First-principles data

Task: estimate the r²SCAN result for TaNbSnO6 [Cm].
Answer: formation energy -2.6 eV per atom

Q: What does HSE06 give for Sc8C2N3 [#12] (remark: doubtful: it includes the strain energy of another functional's geometry)?
A: The formation energy is -1.3 eV per atom.

Task: estimate the r²SCAN+SOC result for LaZrPd2Sb2 [#164].
Answer: formation energy -1.0 eV per atom

Task: estimate the LDA result for Mg2VI6 [#162] (remark: doubtful: it includes the strain energy of another functional's geometry).
Answer: formation energy -1.2 eV per atom

Q: What does HSE06 give for Mg2ZrIr3 [#65] (remark: doubtful: it includes the strain energy of another functional's geometry)?
A: The formation energy is -0.8 eV per atom.

Q: What does r²SCAN give for ordered ScSe0.8S0.2 [#71]?
A: The formation energy is -1.9 eV per atom.

Q: What does r²SCAN+SOC give for TiTaMo2 [#63] (remark: doubtful: it includes the strain energy of another functional's geometry)?
A: The formation energy is -0.1 eV per atom.

Q: What does PET-OMat-S (machine-learned potential) give for Zn3CdHgSeTe4 [Pm]?
A: The formation energy is -0.4 eV per atom.

Q: What does r²SCAN give for Zr2Nb2CN [#99]?
A: The formation energy is -0.7 eV per atom.

Q: What does rev-vdW-DF2 give for ordered Sc2Se1.5Te0.75S0.75 [#10]?
A: The formation energy is -1.6 eV per atom.

Task: estimate the MS1 result for CaMoO4 (calcium molybdate) [#141] (remark: doubtful: it includes the strain energy of another functional's geometry).
Answer: formation energy -2.6 eV per atom
Measurements on CaMoO4 (I41/a) find a formation enthalpy of -1541.4 kJ/mol (single crystal, 298 K).

Q: What does MS-B86bl give for Pb3SSeTe [#12] (remark: doubtful: it includes the strain energy of another functional's geometry)?
A: The formation energy is -0.4 eV per atom.

Q: What does r²SCAN+SOC give for MgSc2Au4In [R-3m] (remark: doubtful: it includes the strain energy of another functional's geometry)?
A: The formation energy is -0.8 eV per atom.

Q: What does MACE-MPA-0 (machine-learned potential) give for ordered Ba0.5Sr0.5SnO2 [#25]?
A: The formation energy is -2.1 eV per atom.

Q: What does r²SCAN+SOC give for Sc4Te4Se [#12] (remark: doubtful: it includes the strain energy of another functional's geometry)?
A: The formation energy is -1.5 eV per atom.

Q: What does PBEsol give for ordered GdPd2Si1.5Ge0.5 [#38]?
A: The formation energy is -1.0 eV per atom.

Task: estimate the r²SCAN result for Ba3O2 [#109].
Answer: formation energy -2.2 eV per atom

Q: What does MACE-MPA-0 (machine-learned potential) give for YSiO [#166]?
A: The formation energy is -2.2 eV per atom.

Q: What does LDA give for a sheet of PdCuBr6 [C2/m] (1 layer) (remark: doubtful: it includes the strain energy of another functional's geometry)?
A: The formation energy is -0.5 eV per atom.

Task: estimate the r²SCAN result for SrB2C2 [I4/mcm].
Answer: formation energy -0.4 eV per atom

Q: What does MACE-MPA-0 (machine-learned potential) give for Nb2Te3 [C2/m]?
A: The formation energy is -0.5 eV per atom.

Q: What does PBEsol give for Cs2Cd2SnTe4 [#12]?
A: The formation energy is -0.6 eV per atom.

Q: What does r²SCAN give for Rh7Co2 [#162] (remark: not the ground state)?
A: The formation energy is 0.0 eV per atom.

Q: What does optPBE-vdW give for Sc3As2S [#164] (remark: doubtful: it includes the strain energy of another functional's geometry)?
A: The formation energy is -1.6 eV per atom.

Task: estimate the HSE06 result for HfNi3Ge2 [#194] (remark: doubtful: it includes the strain energy of another functional's geometry).
Answer: formation energy -0.5 eV per atom

Q: What does r²SCAN give for ZrTi3Co2Ni2Ge4 [Pm]?
A: The formation energy is -0.6 eV per atom.

Q: What does SevenNet-l3i5 (machine-learned potential) give for NiPtTe10 [#12]?
A: The formation energy is -0.1 eV per atom.

Task: estimate the LDA result for Al6AsSb5 [#5] (remark: doubtful: it includes the strain energy of another functional's geometry).
Answer: formation energy -0.2 eV per atom

Q: What does r²SCAN+SOC give for V2WRh [#123] (remark: doubtful: it includes the strain energy of another functional's geometry)?
A: The formation energy is -0.2 eV per atom.

Task: estimate the r²SCAN+rVV10 result for Sr2Ni6Sn [#12].
Answer: formation energy 0.0 eV per atom

Q: What does PET-OMat-S (machine-learned potential) give for TiMnSb [#129]?
A: The formation energy is -0.3 eV per atom.

Task: estimate the r²SCAN+rVV10+SOC result for Rb2PdH2 [#139].
Answer: formation energy -0.3 eV per atom